crystal  space group  system  method  remark  result
Sn2HfF8  C2/m  +1.5% biaxial strain in the (001) plane  DSH  -  calculated Eg^dir 6.935 eV
Na2ScTiO4  P2/m  +2.4% biaxial strain in the (001) plane, other dimensions held  HSE06 hybrid DFT  -  total magnetic moment per atom 0.12 μB/atom
intermetallic TaMoIrRh  Pmmm  in the unit cell of WMoIrRh  r2SCAN meta-GGA  doubtful  average vF 5.924 10⁵ m/s
Ba4Ge (barium germanide)  I4/m  -  DFT (PBEsol)  -  compression modulus 13 GPa
HfZrPdS6 (hafnium zirconium palladium sulfide)  P1  -  HSE06+D3  -  calculated energy band gap 1.57 eV
intermetallic RuCo2NiAl2  P3m1  under 2.5 GPa pressure  HSE06 hybrid DFT  -  DOS within ~0.2 eV of EF 0.284 states/eV per atom; spin polarization P close to the Fermi level -17.25 %; highest spin moment of any atom 1.631 μ_B
GaSc4SeS2  P2/m  -  vdW-DF2  -  calculated energy band gap 0.00 eV
intermetallic Au2AgCu2In2  C2/m  -  r2SCAN meta-GGA  -  DOS within ~0.2 eV of EF 0.251 states/eV per atom
intermetallic VPdAu  Pmmm  -  OFR2  -  DOS within ~0.2 eV of EF 0.740 states/eV per atom
intermetallic MgSc3Ru6Ni2  R3m  -  DFT (PBEsol)  -  E_f -0.29 eV/atom
Sr2CaSnO (strontium calcium tin oxide)  P4/mmm  -  r2SCAN meta-GGA  -  E_f -1.72 eV/atom
BaZnSb2 (barium zinc antimonide)  P4/nmm  biaxially strained by +2.4% in the (001) plane, cell otherwise fixed  HSE06 hybrid DFT  doubtful  DOS within ~0.2 eV of EF 0.111 states/eV per atom